Computed values

Formula, Case, Functional, Ionization energy [eV], lab value
B1 GaN(1 1 0), 10.5 Å film, r²SCAN, 4.88, GaN (P63mc): ionisation energy = 7.5 eV (p-type; sum of electron affinity and band gap)